Calculated properties

## wurtzite AlN (P63mc), Ca on Al's site next to Mg on Al's site, charge 0, spin 1, about Cs symmetry, nucleus: Mg with 4 N at 2.00 to 2.06 Å, part of the defect, 3.3 Å from the atom with the most spin
DD-PBE0 on HSE06 geometries results
remark: the ground state is unsure; the isotropic part lacks core polarization
²⁵Mg isotropic hyperfine coupling constant: 2.21 MHz
axial component b of the ²⁵Mg hyperfine tensor (A$_∥$ = A$_{iso}$ + 2b): -0.19 MHz

## magnesium monoxide (Fm-3m), complex formed by an O vacancy defect and a Li-for-Mg substitution, charge 0, spin 1/2, about C4v symmetry, nucleus: Mg with 5 O at 2.04 to 2.12 Å, 3.12 Å from the atom with the most spin, mean of 4 alike
PBEsol on HSE06 geometries results
remark: the isotropic part lacks core polarization
²⁵Mg isotropic hyperfine coupling constant: -14.5 MHz
axial component b of the ²⁵Mg hyperfine tensor (A$_∥$ = A$_{iso}$ + 2b): -1.37 MHz

## theta-Al2O3 (C2/m), Hf on Al's site next to Mg on Al's site, charge +1, spin 1/2, on the Al site with 6 O at a mean 1.93 Å and the Al site with 6 O at a mean 1.93 Å, about C1 symmetry, nucleus: Mg with 6 O at 1.97 to 2.09 Å, part of the defect, 2.08 Å from the atom with the most spin
r2SCAN on HSE06 geometries results
remark: HSE06, which gave the structure, may spread the hole too far; the isotropic part lacks core polarization
²⁵Mg isotropic hyperfine coupling constant: 1.73 MHz
axial component b of the ²⁵Mg hyperfine tensor (A$_∥$ = A$_{iso}$ + 2b): -0.15 MHz

## 4H-SiC (P63mc), Mg on Si's site next to Si on C's site, 4H polytype, charge +1, spin 1/2, on the hexagonal site of Si and the quasi-cubic site of C, about Cs symmetry, nucleus: Mg with 6 C at 1.97 to 2.59 Å and 5 Si at 2.32 to 2.54 Å, part of the defect, 2.46 Å from the atom with the most spin
PBEsol on HSE06 geometries results
remark: this charge is never the stable one; the isotropic part lacks core polarization
²⁵Mg isotropic hyperfine coupling constant: 0.81 MHz
axial component b of the ²⁵Mg hyperfine tensor (A$_∥$ = A$_{iso}$ + 2b): -0.31 MHz